First-principles data

At the PBE level, HfSnSiGeO8 [Imm2] (remark: doubtful: it includes the strain energy of another functional's geometry) shows a formation energy from the elements of -2.13 eV/atom.

At the RPBE level, ScGaO3 [R3c] (remark: doubtful: it includes the strain energy of another functional's geometry) shows a formation energy from the elements of -2.45 eV/atom.